First-principles data

Compound, Case, Theory, Remark, Result
"fluorinated wurtzite ZnO(10-10), with 11.9 F per nm²", "reaction Zn(Me2amd)* + F* + H(Me2amd)(g) → Zn(Me2amd)2* + HF(g) (Me2amd = N,N'-dimethylacetamidinate) at a top Zn atom (originally bonded to 4 F and 1 O), 1.34 nm² cell", HSE06-D3(BJ)//r2SCAN+rVV10, "not checked against measurements; the surface is metastable, as it has a lower form", ligand uptake energy (negative = exothermic) -0.43 eV
gaseous OsOCl3, name: trichlorooxoosmium, PBE0-D3(BJ)//ωB97X-D3(BJ), not checked against measurements, vertical ionization potential 9.38 eV; adiabatic ionization energy 9.14 eV; EA (vertical) 2.87 eV; adiabatic electron affinity (AEA) 3.16 eV; first VDE of the corresponding monoanion 3.31 eV
an extra Ba atom in hydrogenated amorphous silicon carbonitride (SiCN:H) with 39% H, "charge +1, Fermi level at mid-gap, mean over cells' lowest sites", DFT-r2SCAN, not checked against measurements; the glass is a bond-switching model; charge or spin leaves the guest in some cells; the glass settled further in some cells, solution energy relative to bulk Ba -0.18 eV; solution energy relative to an isolated Ba atom -2.20 eV
bcc-Mo(110)/C/bcc-Mo(110) with an interfacial C areal density of 12.5 nm⁻², "layers listed bottom to top, close-packed directions aligned", DFT-r2SCAN, an idealized interface; a lower structure may exist, average Bader charge of C atoms in the interlayer -1.48 e; minimum C-Mo distance 2.02 Å
gaseous BBr3(py), name: tribromo(pyridine)boron, binary-encounter-Bethe (BEB) theory on Hartree-Fock orbitals with an ωB97M-V threshold, not checked against measurements, "rate coefficient for ionization by electron impact (Maxwell–Boltzmann distribution, k_BT_e = 2 eV) 8.8e-16 m³/s; rate coefficient for ionization by electron impact (Maxwell–Boltzmann distribution, k_BT_e = 3 eV) 6.7e-15 m³/s; rate coefficient for ionization by electron impact (Maxwell–Boltzmann distribution, k_BT_e = 5 eV) 4e-14 m³/s; rate coefficient for ionization by electron impact (Maxwell–Boltzmann distribution, k_BT_e = 10 eV) 1.9e-13 m³/s"
α-cristobalite SiO2(101) surface with a single-silanol density of 4.9 nm⁻², "reaction O-H* + RuO4 → O-RuO3(OH)*, simulation cell cross-section 1.63 nm²", optB88-vdW//r2SCAN+rVV10, r2SCAN+rVV10 missed its lab check on barriers, Ea from the adsorbed state 1.26 eV; transition-state energy relative to the separated reactants 0.78 eV
"a stack of MoS2, MoS2 and WS2 (bottom to top) in AbA BaB AcA stacking", "sites lettered from the bottom, anions in capitals, strained to a common lattice", rev-vdW-DF2, not checked against measurements, "cell parameter a 3.166 Å; interlayer binding energy Eb per interface 22.62 meV/Å^2; Δφ (electrostatic potential in vacuum, above minus below) -25.4 mV; vertical electric polarisation P_2D (upwards taken as positive) -0.225 pC/m"
tetragonal (P42/nmc) Hf0.5Zr0.5O2 doped with 18.8 at.% Ti (cation basis), "relaxed lattice parameters and positions (zero stress), one Hf13Zr13Ti6O64 SQS, no configurational averaging", r2SCAN+rVV10, "not checked against measurements; the tetragonal cell is distorted, and is tetragonal only on average", smallest pseudocubic lattice constant 5.030 Å; median of the three pseudocubic lattice parameters 5.031 Å; long-axis lattice parameter of the pseudocubic cell 5.238 Å